hexagonal indium nitride, $\mathrm{W_{In}}$, q = +3, defect density 1×10²⁰ cm⁻³, without phonon-carrier scattering; PBEsol (partly with r2SCAN force constants) + T-matrix and Boltzmann transport (remark: the same calculation in r2SCAN missed its lab check on dopants that give free carriers; the defect's scattering is probably a little low; from a small supercell, whose images affect the defect strongly; the host's gap nearly or wholly closes in this functional); lattice thermal conductivity at 300 K (perpendicular to c) 48.5 W/(m K); lattice thermal conductivity at 300 K (along c) 49.6 W/(m K)
Al$_4$Sb$_3$As [P$\bar{4}$3m, No. 215], $\mathrm{Ag_{i}}$, ordered phase of the alloy; r2SCAN+rVV10 with HSE06 band edges (remark: a lower state may be missing); highest stable charge 1 e; lowest stable charge 0.00 e
monoclinic zirconium dioxide, $\mathrm{Se_{O}}$, charge +3, spin 1/2, on the O site with 3 Zr at a mean 2.09 Å, about C1 symmetry, nucleus: O with 4 Zr at 2.12 to 2.31 Å, 2.94 Å from the atom with the most spin; HSE (remark: this charge is never the stable one); net p spin on the atom (in its PAW sphere) 0.019 electrons
(101)-oriented alpha-cristobalite SiO$_2$ with a silanol number of 4.9 OH/nm2 (all single silanols), reaction O-H* + Si3H8 → O-SiH2(SiH3)* + SiH4 (first ligand exchange), simulation box cross-sectional area: 1.63 nm2; transition-state theory on HSE06-D3(BJ)//r2SCAN+rVV10 with a CCSD(T) cluster correction (remark: r2SCAN+rVV10 missed its lab check on barriers); log10 of the rate of crossing the barrier in s⁻¹ (from the gas at 1 Torr, per free site, 100 °C) -18.3; log10 of the rate of crossing the barrier in s⁻¹ (from the gas at 1 Torr, per free site, 200 °C) -14.3; log10 of the rate of crossing the barrier in s⁻¹ (from the gas at 1 Torr, per free site, 300 °C) -11.8; log10 of the rate of crossing the barrier in s⁻¹ (from the gas at 1 Torr, per free site, 400 °C) -9.9; log10 of the rate constant of crossing the barrier in s⁻¹ (from the adsorbed state, 100 °C) -13.9; log10 of the rate constant of crossing the barrier in s⁻¹ (from the adsorbed state, 200 °C) -8.5
a 4-atom Zn cluster on bare Ge(100), with buckled dimers (p(2×2)), lowest heaped or upright form; r2SCAN+rVV10; shortest Zn-Zn distance within the cluster 2.38 Å; shortest distance to a surface Ge atom 2.46 Å; net Bader charge on the cluster 0.74 e; net Hirshfeld spin moment on the cluster 0.0 μB; adhesion energy against the free cluster frozen in this shape (positive if bound) 4.94 eV
the reaction Ni(tmeda)Cl2* + Si* → Ni(tmeda)Cl* + SiCl* on Ni(111), tmeda: tetramethylethylenediamine; harmonic transition-state theory on r2SCAN+rVV10//rev-vdW-DF2 (remark: the same calculation in rev-vdW-DF2 missed its lab check on barriers; the path may rise further; only an estimate, as no saddle converged); log10 of the forward rate constant in s⁻¹ (200 °C, per site at unit coverages) 13.0; log10 of the forward rate constant in s⁻¹ (300 °C, per site at unit coverages) 13.1; log10 of the forward rate constant in s⁻¹ (400 °C, per site at unit coverages) 13.1; log10 of the backward rate constant in s⁻¹ (300 °C, per site at unit coverages) 4.9
TiN thermal ALD with alternating Ti(C$_6$H$_6$)$_2$ and NH$_3$ pulses, Ti(C$_6$H$_6$)$_2$ first, on TiN(100) with mixed N–Ti termination, doses: 10 Pa for 2 s then 100 Pa for 10 s, with 5 s purges; a mean-field microkinetic model on rev-vdW-DF2 (worse than guessing on published processes) (remark: this model missed its lab check; the model lacks some of a nitride's states, so a lack of growth may be false; growth from the precursor alone may be false; the model has no sink for the precursor's carbon, so any that stays limits growth; the precursor may go on decomposing, so the real window may end far lower; near this end, the lack of growth may be false, as a ligand can't leave in the model); lowest temperature of the ALD window (scanned from 50 to 400 °C) 325 °C
Si-terminated bare CoSi$_2$(111) surface (outermost trilayer Si-Co-Si), I atom (bonded to Ti) of intact adsorbed TiI4, 0.91 nm⁻² coverage; PBEsol ΔSCF on r2SCAN+rVV10 geometries (remark: not checked against measurements; partly dissociated, with a bond stretched by over 18%; at best metastable, as a reacted form is lower); core-level I 3d5/2 binding-energy shift (relative to I bonded to Ti in gaseous titanium tetraiodide, after adding the adsorbate-free surface's work function) -1.83 eV
RhCl(CO)$_2$* + B* → Rh(CO)$_2$* + BCl* on Rh(111); harmonic transition-state theory on r2SCAN+rVV10//rev-vdW-DF2 (remark: the same calculation in rev-vdW-DF2 missed its lab check on barriers; a ligand is bound by another atom than usual; the slab's lower magnetic state isn't used); log10 of the backward rate constant in s⁻¹ (300 °C, per site at unit coverages) 4.8
the reaction (CH3)3CNH2* → (CH3)3CNH* + H* on Mo(110) precovered with 1.7 C6H6 per nm², 1.75 nm² cell; r2SCAN+rVV10//rev-vdW-DF2 (remark: the same calculation in rev-vdW-DF2 missed its lab check on clean surfaces' barriers; the clean surface's cell may differ in width); energy of the transition state less that on the clean surface, both relative to the gas 0.29 eV
interstitially incorporated Ir in amorphous Y$_2$Si$_2$O$_7$, q = +1, midgap Fermi level, mean over the most stable site in each supercell; PBEsol on r2SCAN geometries (remark: not checked against measurements; a learned potential made the glass; the glass settled further in some cells); solution energy (against bulk Ir) 3.62 eV; solution energy (against a free Ir atom) -4.75 eV
H at an interstitial site in amorphous In-Ga-Zn oxide (In:Ga:Zn = 4:1:1 at. ratio), realization no. 3 of the 174-atom cell; HSE06 + transition-state theory with r2SCAN prefactors (remark: a learned potential made the glass; the activation energy is too high, to judge by measurements); activation energy of the defect's diffusivity (charge +1, 100 to 400 °C) 1.13 eV; log10 of the diffusivity's Arrhenius prefactor in cm²/s (charge +1, 100 to 400 °C) -2.3
Si$_3$N$_4$/Al$_{0.25}$Ga$_{0.75}$N structure with polar interfaces, N atom (bonded to 1 H at 1.01 Å, 1 Al at 1.91 Å and 2 Ga at 1.96 to 1.97 Å; bonded to the added H; 6.1 Å into the Al0.25Ga0.75N from the interface at the N face (000-1) of Al0.25Ga0.75N) at interstitial H (charge +1; 5.1 Å into the Al0.25Ga0.75N from the interface at the N face (000-1) of Al0.25Ga0.75N) in a stack; PBEsol ΔSCF on HSE06 geometries (remark: atoms' shifts narrowly missed their lab check; one small model of the interface); core-level N 1s binding-energy shift (relative to the mean line inside the Al0.25Ga0.75N without the defect) 1.10 eV; initial-state part of the N 1s shift (relative to the mean line inside the Al0.25Ga0.75N without the defect) 0.71 eV; final-state (screening) part of the N 1s shift (relative to the mean line inside the Al0.25Ga0.75N without the defect) 0.39 eV
aqueous oxidation of the Si-Si bond of Si(OH)3-SiH2CH3 (a cluster model of carbon-doped silicon) by H2O2, microsolvated by 3 additional H2O, c(etchant) = 1 mol/L, oxidation in multiple steps; PBE0-D3(BJ)/SMD//B3LYP-D4 (remark: this method missed its lab check); Gibbs energy of the reactant complex relative to the separated reactants (25 °C) 18.8 kJ/mol; Gibbs energy of the first transition state relative to the separated reactants (Si-O forms and 3 H transfers, 25 °C) 83.1 kJ/mol; Gibbs energy of the intermediate relative to the separated reactants (adduct, 25 °C) 61.6 kJ/mol; Gibbs energy of the second transition state relative to the separated reactants (Si-O forms, Si-Si breaks, O-O breaks and H transfer, 25 °C) 91.0 kJ/mol; Gibbs energy of the product complex relative to the separated reactants (25 °C) -528.0 kJ/mol
a-InGaO (In:Ga = 1:2), Ga atom (bonded to 6 O at 1.93 to 2.12 Å), quenched sample no. 3, free of defects; r2SCAN with semicore states (remark: such values missed their lab check; a learned potential made the glass); quadrupole coupling C_Q of ⁷¹Ga -14.5 MHz
a-Si$_3$N$_4$ with 4.3 NH$_2$/nm² and 4.3 NH/nm², etch step (*N)SiF3 + HF(g) + HF(g) → *NH + HF(g) + SiF4(g) (HF breaking the last Si-N back bond, with a second HF as the proton's relay; once the site has reacted with 2 HF), reacting Si initially has nearest neighbors F at 1.57, 1.58 and 1.59 Å and N at 1.68 Å and loses its bond to the one at 1.68 Å, 1.16 nm² cell; HSE06-D3(BJ)//r2SCAN+rVV10 (remark: one patch of a glass that a learned potential made; one site of one small amorphous model; the reference surface relaxed to a lower form; the saddle covers only a later part of the step; the surface is metastable, as it has a lower form); theoretical gap of the thin slab with its surface states (at the transition state) 4.96 eV
Al(C2H5)Cp adsorbed on Al/Ru-terminated RuAl(110); RPBE//rev-vdW-DF2 (remark: the same calculation in rev-vdW-DF2 missed its lab check; an adsorbate's ring lies on the surface, and has nearly left its metal; some starts fell apart, so it may be short-lived); formation energy (against Al(s), CH4(g) and H2(g)) 6.83 eV
BAs [F-43m], in uniaxial strain normal to (110), lateral lattice held; GGA-PBEsol; true tensile stress (at 18% tensile strain) 31.9 GPa; true tensile stress (at 21% tensile strain) 33.4 GPa; true tensile stress (at 24% tensile strain) 34.0 GPa; true tensile stress (at 27% tensile strain) 33.9 GPa; true tensile stress (at 30% tensile strain) 33.0 GPa
a-GaZnO (Ga:Zn = 5:1), O atom (bonded to 3 Ga at 1.82 to 1.95 Å), quenched sample no. 4, free of defects; LAK on r2SCAN geometries (remark: such values missed their lab check; a learned potential made the glass); quadrupole coupling C_Q of ¹⁷O 4.52 MHz
nitrogen vacancy with an added oxygen atom near the interface of Si$_3$N$_4$ deposited on the polar faces of GaN, 6.0 Å into the GaN from its (000$\bar{1}$) nitrogen-face interface with Si$_3$N$_4$ (interface 2); HSE (remark: one site in one model); net spin moment (charge state +1) 0.00 μB; length of the O atom's shortest bond, to Ga (charge state +1) 2.003 Å; intrinsic atomic orbital (IAO) charge of the O atom (charge state +1) -0.70 e
wurtzite aluminum nitride, $\mathrm{Y_{Al}}$-$\mathrm{B_{Al}}$, charge 0, Cs symmetry, local vibrational mode: the 2nd highest of 3; HSE06 at r2SCAN's lattice (remark: may lie within the host's longitudinal optical band); harmonic wavenumber 965 cm-1
unmodified GaN (10$\bar{1}$0) surface, ordered monolayer of the phosphonic acid C12H24F3O3P (R-PO(OH)2 → RPO3H* + H*, R = 12,12,12-trifluorododecyl, H* on a surface anion), 2-molecule cell, 2.43 molecules/nm²; rev-vdW-DF2 (remark: this kind of calculation missed its lab check; protons moved, so the layer isn't quite the equation's product); monolayer thickness (from the uncoated surface's top atom to the molecules', not counting H) 10.8 Å
a-GaZnO (Ga:Zn = 1:1), O atom (bonded to 1 Ga and 2 Zn; 3.38 Å from the defect) at an O vacancy (charge +2; the missing O was bonded to 2 Ga and 2 Zn; nearest metals Ga at 2.2 Å, Zn at 2.4 Å, Zn at 2.5 Å, Ga at 2.6 Å and Ga at 3.2 Å); HSE06 on r2SCAN geometries (remark: such values missed their lab check; a learned potential made the glass); quadrupole coupling C_Q of ¹⁷O 4.19 MHz
a-InGaO (In:Ga = 2:1), O atom (of a hydroxyl; neighbours In at 2.17 Å (which has 6 O), In at 2.29 Å (5 O), In at 2.38 Å (6 O); H at 0.985 Å; 0.98 Å from the defect) at interstitial H (charge -1; as a hydroxyl; nearest metals In at 2.4 Å, Ga at 2.4 Å, In at 2.6 Å, In at 2.6 Å and In at 3.1 Å); r2SCAN ΔSCF (remark: a learned potential made the glass; metals trap two of the electrons, and in HSE06 such forms are almost never as stable as charge +1; includes a lasting rearrangement of the glass; without the cell's charged background, about 0.2 eV higher per unit of positive charge); core-level O 1s binding-energy shift (relative to its element's mean in the defect-free film) 1.46 eV
silicon-I, $\mathrm{Li_{i}}$-$\mathrm{Pt_{Si}}$, charge 0, spin 1/2, about C1 symmetry, nucleus: Si with 1 Pt at 2.34 Å, 3 Si at 2.37 to 2.38 Å and 1 Li at 2.66 Å, 2.34 Å from the atom with the most spin; PBEsol on HSE06 geometries (remark: the ground state is unsure); net spin on the atom (in its Voronoi cell) 0.018 electrons
NbCl$_5$ adsorbed on the CH$_3$-precovered Si-terminated NbSi$_2$(10$\bar{1}$2) surface (6.5 CH$_3$/nm²), slab area 1.53 × 10⁻¹⁴ cm² per cell; optB88-vdW//rev-vdW-DF2 (remark: the same calculation in rev-vdW-DF2 missed its lab check on clean surfaces; the surface itself rearranges; includes a transfer of charge that depends on the cell, and is probably overstated; may include a further rebuilding of the surface); adsorption energy (negative if bound) -1.17 eV
GaP (F-43m) with Ge on 6.25% of the Ga sites (1.5×10²¹ cm⁻³), periodic array of neutral dopants, at the undoped r2SCAN lattice, no spin-orbit coupling; HSE06 on r2SCAN geometries (remark: not checked against measurements; unreliable, as the coarse k-mesh may polarize the carriers falsely; its carriers are neither clearly free nor bound); magnetic moment per dopant 0.89 μB; magnetic moment on Ge 0.10 μB; magnetic moment on Ge's neighbors 0.14 μB
a bilayer of GaSe-type GaInSe2 (Se-Ga-In-Se from the bottom) on ZrSe2 in AbC AbbA stacking, sites lettered from the bottom, anions in capitals, strained to a common lattice; rev-vdW-DF2 in Quantum ESPRESSO on VASP's geometries (remark: not checked against measurements; a Janus layer's step is sensitive to this code's pseudopotentials); electrostatic potential step (vacuum above minus below) -192.9 mV
amorphous InGaZnO_x (In/Ga/Zn molar ratio 1/3/6), Zn atom (with a share of the trapped electrons; neighbours O at 1.94, 1.95 and 2.01 Å; nearest metal In at 2.56 Å; 3.58 Å from the defect) at interstitial H (charge -1; as a hydroxyl; nearest metals Zn at 2.3 Å, Zn at 2.4 Å, Ga at 2.6 Å, Zn at 2.6 Å and In at 3.0 Å); LAK ΔSCF on r2SCAN geometries (remark: not checked against measurements; a learned potential made the glass; metals trap two of the electrons, and in HSE06 such forms are almost never as stable as charge +1; includes a lasting rearrangement of the glass; without the cell's charged background, about 0.2 eV higher per unit of positive charge); core-level Zn 2p binding-energy shift (relative to its element's mean in the defect-free film) -0.37 eV
osmium [P6$_3$/mmc, No. 194], substitutional Cr solute on the Os site at the (0001) deformation fault (I2); r²SCAN; magnetic moment of Cr (on the site nearest the fault plane) 2.13 μB; magnetic moment of Cr (far from the fault) 1.27 μB
beta-gallium(III) oxide, $\mathrm{Sb_{Ga}}$, charge +1, spin 1/2, on the Ga site with 6 O at a mean 2.00 Å, about Cs symmetry, nucleus: Ga with 4 O at 1.82 to 1.85 Å, 3.42 Å from the atom with the most spin, mean of 2 alike; DD-PBE0 on HSE06 geometries (remark: this charge is never the stable one); quadrupole coupling eQVzz/h of ⁶⁹Ga -24.0 MHz; net spin on the atom (in its Voronoi cell) 0.008 electrons
amorphous In-Ga-Zn oxide (In:Ga:Zn = 3:1:1), O atom (bonded to 3 In and 1 Ga; 2.71 Å from the defect) at an O vacancy with one H 2.7 Å away (charge -1; as H on metal; the missing O was bonded to 4 In; the metals nearest to the vacant site are In at 1.9 Å, In at 2.3 Å, In at 2.6 Å, In at 2.7 Å and In at 2.8 Å); r²SCAN (remark: not checked against measurements; a learned potential made the glass; it may ionize in a larger cell; metals trap two of the electrons, and in HSE06 such forms are almost never as stable as charge +1; without the cell's charged background, about 0.2 eV higher per unit of positive charge; with the core hole its sign may differ); initial-state O 1s binding-energy shift (relative to its element's mean in the defect-free film) 0.26 eV; initial-state O 1s binding-energy shift (relative to the same atom without the defect) -0.43 eV